GaZrSc2N (P4/mmm, no. 123), neutral Zr monovacancy, 30 atoms per supercell by DFT-r2SCAN → average nearest-neighbor outward relaxation at the defect site 0.037 Å, max. displacement of host atoms 0.300 Å
AlInTiHf (P4mm, no. 99), neutral Ti-on-Hf antisite defect, 32 atoms per supercell by DFT-r2SCAN → average nearest-neighbor outward relaxation at the defect site -0.030 Å, max. displacement of host atoms 0.043 Å
Sr3SSe2 (P-3m1, no. 164), neutral Se-on-S antisite defect, 24 atoms per supercell by DFT-HSE06 → average nearest-neighbor outward relaxation at the defect site 0.042 Å, max. displacement of host atoms 0.043 Å
Hf2Ti2VN5 (R-3m), neutral V vacancy, 40-atom cell by DFT-r2SCAN → average nearest-neighbor outward relaxation at the defect site 0.060 Å, max. displacement of host atoms 0.104 Å
CdCa2I6 (C2/m, no. 12), neutral I monovacancy (next to 2 Ca and 1 Cd), 27 atoms per supercell by r²SCAN+D3(BJ) → average nearest-neighbor outward relaxation at the defect site -0.015 Å, max. displacement of host atoms 0.364 Å
AlAg (C2/m, no. 12), neutral Al monovacancy (next to 4 Ag and 8 Al), 24 atoms per supercell by DFT-r2SCAN → average nearest-neighbor outward relaxation at the defect site -0.032 Å, max. displacement of host atoms 0.067 Å
InAu5Y4 (P4/mmm, no. 123), neutral Y-on-Au antisite defect (next to 6 Au and 8 Y), 40 atoms per supercell by DFT-r2SCAN → average nearest-neighbor outward relaxation at the defect site 0.043 Å, max. displacement of host atoms 0.392 Å
Ta2Sr3O8 (R-3m, no. 166), neutral Sr monovacancy (4-fold site), 52 atoms per supercell by DFT-r2SCAN (remark: doubtful: the cell's symmetry or starting geometry may have kept it from a lower structure) → average nearest-neighbor outward relaxation at the defect site -0.028 Å, max. displacement of host atoms 0.747 Å
Pd3Sc2Mg (P4/mmm, no. 123), neutral Sc monovacancy, 24 atoms per supercell by DFT-r2SCAN → average nearest-neighbor outward relaxation at the defect site -0.001 Å, max. displacement of host atoms 0.188 Å
Y8As3Te4Se (R-3m, no. 166), neutral Te monovacancy (site 2 of 2), 32 atoms per supercell by DFT-r2SCAN → average nearest-neighbor outward relaxation at the defect site -0.066 Å, max. displacement of host atoms 0.079 Å
AuTaHf2 (P4/mmm, no. 123), neutral Ta-on-Hf antisite defect, 32 atoms per supercell by DFT-r2SCAN → average nearest-neighbor outward relaxation at the defect site -0.037 Å, max. displacement of host atoms 0.074 Å
V7Ge (I4/mmm, no. 139), neutral vanadium monovacancy (site 1 of 3), 32 atoms per supercell by DFT-r2SCAN → average nearest-neighbor outward relaxation at the defect site -0.092 Å, max. displacement of host atoms 0.099 Å
Zn4Hg3CdTe8 (Pmm2, no. 25), neutral Zn monovacancy (site 1 of 3), 32 atoms per supercell by DFT-r2SCAN → average nearest-neighbor outward relaxation at the defect site -0.121 Å, max. displacement of host atoms 0.244 Å
InY3O (P63/mmc, no. 194), neutral In monovacancy, 30 atoms per supercell by DFT-r2SCAN → average nearest-neighbor outward relaxation at the defect site 0.036 Å, max. displacement of host atoms 0.057 Å
ZnCuY2As2O2 (P-4m2, no. 115), neutral Zn monovacancy, 32 atoms per supercell by DFT-r2SCAN → average nearest-neighbor outward relaxation at the defect site -0.101 Å, max. displacement of host atoms 0.160 Å
K2TaSnO6 (Fm-3m), neutral K vacancy, 30-atom cell by DFT-r2SCAN → average nearest-neighbor outward relaxation at the defect site 0.025 Å, max. displacement of host atoms 0.049 Å
ZnCu2O4 (R3m, no. 160), neutral O monovacancy (site 2 of 4), 28 atoms per supercell by DFT-r2SCAN → average nearest-neighbor outward relaxation at the defect site 0.166 Å, max. displacement of host atoms 0.468 Å
Ga3AsSb2 (Pmm2, no. 25), neutral As-on-Sb antisite defect (site 3 of 3), 24 atoms per supercell by DFT-r2SCAN → average nearest-neighbor outward relaxation at the defect site -0.134 Å, max. displacement of host atoms 0.145 Å
InNi8Sc3 (R3m, no. 160), neutral Ni monovacancy (site 1 of 4), 36 atoms per supercell by DFT-r2SCAN → average nearest-neighbor outward relaxation at the defect site -0.025 Å, max. displacement of host atoms 0.032 Å
AlGa3N2P2 (P1, no. 1), neutral N monovacancy (site 3 of 4), 32 atoms per supercell by DFT-r2SCAN → average nearest-neighbor outward relaxation at the defect site 0.009 Å, max. displacement of host atoms 0.373 Å
Zr3InC (C2/m), neutral Zr vacancy (14-fold site), 30-atom cell by DFT-r2SCAN → average nearest-neighbor outward relaxation at the defect site -0.004 Å, max. displacement of host atoms 0.458 Å
monoclinic V6C5 (C2/m, no. 12), neutral vanadium monovacancy (site 2 of 2), 33 atoms per supercell by DFT-r2SCAN → average nearest-neighbor outward relaxation at the defect site 0.013 Å, max. displacement of host atoms 0.078 Å
ZrMg2O4 (C2/m, no. 12), neutral Mg monovacancy, 42 atoms per supercell by DFT-HSE06 → average nearest-neighbor outward relaxation at the defect site 0.292 Å, max. displacement of host atoms 0.487 Å
Mg4SrBa (F-43m, no. 216), neutral Ba monovacancy, 24 atoms per supercell by DFT-r2SCAN → average nearest-neighbor outward relaxation at the defect site -0.017 Å, max. displacement of host atoms 0.201 Å